Computed values

formula; space group; functional; remark; result
Ti₂WV₃C₆; C2/m; SevenNet-0 (machine-learned potential); -; "Voigt–Reuss–Hill shear modulus 60.89 GPa; VRH Young's modulus 170.5 GPa; isotropic Poisson ratio (VRH) 0.400; longitudinal wave velocity of the polycrystalline aggregate 7.114 km/s; vt (polycrystal) 2.903 km/s; θD from the mean sound velocity 459.4 K"
CuCaPH; P6₃mc; MACE-MPA-0 (machine-learned potential); -; "Voigt–Reuss–Hill shear modulus 32.28 GPa; VRH Young's modulus 83.53 GPa; single-crystal elastic constant C11 114.3 GPa; single-crystal elastic constant C12 61.17 GPa; single-crystal elastic constant C13 35.08 GPa; single-crystal elastic constant C33 118.1 GPa"
CuPt₄Ti; F4̄3m; MACE-MPA-0 (machine-learned potential); -; "Voigt–Reuss–Hill shear modulus 73.22 GPa; VRH Young's modulus 196.2 GPa; single-crystal elastic constant C11 268.1 GPa; single-crystal elastic constant C12 172.0 GPa; single-crystal elastic constant C44 97.15 GPa; isotropic Poisson ratio (VRH) 0.340"
BiIn₂LaTe₄; P2/m; PBEsol; doubtful: differences from other cells or methods may come from unequal k-meshes, smearings or other settings; "Voigt–Reuss–Hill shear modulus 17.64 GPa; VRH Young's modulus 44.74 GPa"